rhombohedral Li<sub>2</sub>MnTeO<sub>6</sub> (space group R3) by r2SCAN+U -> magnetic moment per atom 0.3 μ_B/atom